First-principles data

* CaFeRuGe2 [I-4m2]: r²SCAN electrons per atom (filled shells, Fe 3d) 6.7, band centre from the Fermi level (filled shells, Fe 3d) -2.98 eV, electrons per atom (filled shells, Ru 4d) 7.6, band centre from the Fermi level (filled shells, Ru 4d) -2.57 eV, electrons per atom (filled shells, Ge 4s) 1.5, band centre from the Fermi level (filled shells, Ge 4s) -9.29 eV